Simulation summary

formula, symmetry, case, functional, remark, heat of formation [eV/atom]
orthorhombic HgIn₄Se₃, Pmn2₁, -, r²SCAN, -, -0.4
triclinic ZrHf₅C₃O₂, P1, -, MACE-MPA-0 (machine-learned potential), -, -1.6
triclinic In₂WMoO₈, P-1, -, r²SCAN, -, -2.0
monoclinic ReMoS₄, Pc, "atomically thin sheet, 1 monolayer", PET-OMat-S (machine-learned potential), doubtful: it includes the strain energy of another functional's geometry, -0.6
tetragonal ZnY₅Mg₄, P4/mmm, -, DFT-LDA, doubtful: it includes the strain energy of another functional's geometry, -0.1
tetragonal Al₂SbP, I-42d, -, DFT-LDA, doubtful: it includes the strain energy of another functional's geometry, -0.2
trigonal Ta₃Sr₅SbO₁₅, P3m1, -, HSE, -, -2.9
tetragonal VYSe₄, I4₁/a, -, r²SCAN, -, -1.1